DFT results

Crystal & Symmetry & Case & Theory & Remark & Result \\
\hline
Al11O15N & P1 & - & r2SCAN+rVV10 & - & modulus of elasticity in shear 128 GPa; Young's modulus E 323 GPa \\
CuSbS3 & No. 148 & - & the study of doping limits (r2SCAN+rVV10, against HSE06's band edges) & - & n-type doping limit below the conduction band minimum -0.68 eV \\
MgBeSe2 & I-42d & Si on Se's site & the study of a defect (r2SCAN, against HSE06's band edges) & - & ΔHf of the defect at EF = E_VBM + Eg/2 in its most favorable growth limit 3.19 eV \\
Mg2ZnSeS2 & Cmc21 & interstitial Hg & the study of a defect in DD-RSH-CAM (with r2SCAN's lattice and size correction) & - & donor level below the CBM (DD-RSH-CAM) 2.22 eV; deepest defect level from the nearest band edge (DD-RSH-CAM) 2.22 eV \\
Ba2(O2)F2 & No. 64 & - & HSE06 & - & calculated direct gap Eg^dir 4.34 eV; calculated Eg^SOC 4.32 eV; ρ_calc 5.31 g/cc; energy relative to competing phases 186 meV/atom \\
ScHf4N5 & No. 166 & He interstitial (He_i) & r²SCAN & - & E_bind (single He interstitial) -3.61 eV; relaxation volume Ω_rel of an interstitial helium atom 5.0 Å^3; change in total magnetization of the cell upon insertion of one He atom 0.00 μ_B \\
Ti3N & R-3c & - & r²SCAN & - & formation energy per atom -1.07 eV/atom \\
Zr5CuBi3 & No. 193 & - & r²SCAN & - & modulus of elasticity in shear 63 GPa; Young's modulus E 159 GPa \\
CaBeO2 & No. 122 & - & r²SCAN & - & modulus of elasticity in shear 56 GPa; Young's modulus E 149 GPa \\
spinel manganese(IV) oxide (100) surface & - & - & r²SCAN & - & surface energy 1.17 J/m^2 \\
zinc telluride & - & Te-site As (As_Te) & a hydrogen-like model (on r2SCAN's band mass) & a hydrogen-like estimate & acceptor ionization energy 0.07 eV; energy separation between the deepest defect level and the nearest band edge 0.07 eV \\
Y27PN26 & No. 225 & - & r2SCANh & - & net magnetization 0.00 μ_B/atom \\
tin(II) oxide & No. 64 & - & vdW-DF3-opt2 & - & net magnetization 0.00 μ_B/atom \\
MgTeO4 & No. 63 & - & r²SCAN & - & K0 60 GPa \\
TiNi6Zn & Cmmm & - & r²SCAN & - & ρ_calc 8.58 g/cc; energy relative to competing phases 85 meV/atom; cohesive energy of the solid 4.47 eV/atom; DOS at the Fermi level 0.98 per eV per atom \\
Cu2Sb & P4/nmm & (001) surface & PBEsol & - & vacuum work function 4.50 eV \\